HfO2(-111) (monoclinic, hydroxylated, 2.3 terminal OH nm⁻² + 2.3 bridging OH nm⁻²), W atom (in Cl4W; bonded to 4 Cl, and to 2 O of the surface) of the adsorbed product of the step O-H* + WCl5 → O-WCl4* + HCl, at a coverage of 0.76/nm² by r2SCAN+rVV10 (remark: the product may have lower forms) -> shortest W–Cl bond length 2.30 Å, maximum W–Cl bond length 2.64 Å, shortest W–O bond length to the surface 1.70 Å, longest W–O bond length to the surface 2.06 Å, height above the topmost non-hydrogen atom of the adsorbate-free surface 0.9 Å
pristine Ta(110), W atom (in Cl3W; bonded to 3 Cl, and to 4 Ta of the surface) of the adsorbed product of the step WCl4* → WCl3* + Cl* (earlier: WCl5 dissociates at its bond to Cl), at a coverage of 0.81/nm² by r2SCAN+rVV10 (remark: the product may have lower forms) -> shortest W–Cl bond length 2.53 Å, maximum W–Cl bond length 2.75 Å, shortest W–Ta bond length to the surface 2.54 Å, longest W–Ta bond length to the surface 3.08 Å, height above the topmost non-hydrogen atom of the adsorbate-free surface 1.8 Å